## NiAs-type AlAs in P63/mmc, (0001)-plane biaxial strain: +2.4%
PET-MAD-S 1.6 (machine-learned potential) results
strain energy: 10.49 meV atom⁻¹
⟨σ∥⟩ (tension positive): 3.751 GPa

## CSb2Sc2Y2 in I4/mmm
SCAN results
remark: doubtful: it includes the strain energy of another functional's geometry
formation energy: -1.07 eV per atom